DFT results

Within PET-OMat-S (machine-learned potential), Ga substituting for Si in BaCo2Si2 (space group I4/mmm) (1 in 10) is found to have an energy of substitution of 0.68 eV. Within SOGGA, an In-on-Si substitution (InSi) in CdSiAs2 (space group P-4m2, No. 115) (1 in 8) is found to have an energy of substitution of -0.39 eV. A Sb-on-Se substitution (SbSe) (site 3 of 4) in Ti2WMoSe8 (space group Imm2, No. 44) (1 in 16) was studied in rev-vdW-DF2 (remark: doubtful: it includes the strain energy of another functional's geometry), where its energy of substitution equals 1.70 eV. Lu substituting for V in VPt3 (space group Pm-3m) (1 in 8) was studied in MACE-MPA-0 (machine-learned potential), where its energy of substitution equals -2.38 eV. Within r²SCAN+rVV10, Cu substituting for Ir (next to 2 In and 10 Ir) in Ir8In (space group I4/mmm) (1 in 24) (remark: doubtful: it includes the strain energy of another functional's geometry) is found to have an energy of substitution of 0.05 eV. A Mo-on-Ti substitution (MoTi) in HfZrTi2N4 (space group P4/mmm, No. 123) (1 in 8) was studied in MS2 (remark: doubtful: it includes the strain energy of another functional's geometry), where its energy of substitution equals 2.92 eV. Within optPBE-vdW, a Pd-on-W substitution (PdW) in WRh3 (space group P6_3/mmc, No. 194) (1 in 6) (remark: doubtful: it includes the strain energy of another functional's geometry) is found to have an energy of substitution of 1.36 eV. A Sn-on-Si substitution (SnSi) in B20 NiSi (1 in 16) was studied in PET-OMat-S (machine-learned potential), where its energy of substitution equals 1.45 eV. Within rVV10, a vanadium-on-Hf substitution (site 2 of 3) in Hf3ZrS5Se3 (space group P3m1, No. 156) (1 in 9) is found to have an energy of substitution of 2.85 eV. A Hf-on-Ti substitution (HfTi) in Pb2TiNbO6 (space group P4/mmm, No. 123) (1 in 4) was studied in DFT (PBEsol), where its energy of substitution equals -0.44 eV. A Nb-on-In substitution (NbIn) in Ti2InN MAX phase (1 in 8) was studied in r2SCAN meta-GGA, where its energy of substitution equals 0.72 eV. An Al-on-Ge substitution (AlGe) in Sr2Rh5Ge4 (space group Fmmm, No. 69) (1 in 12) was studied in PET-OMat-S (machine-learned potential), where its energy of substitution equals -0.15 eV.